Compound	Space group	Case	Functional	Defect formation energy [eV]
Sc3Ir2Sn	P4/mmm	neutral Sn-on-Ir antisite, 24-atom cell, from the pure elements	MACE-MPA-0 (machine-learned potential)	1.45